vdW-DF run on RbPtO6I (space group P312) finished: volume = 18 Å³ per atom
r2SCAN+rVV10 run on VCr2Co6Al3 (space group Immm) finished: volume = 11 Å³ per atom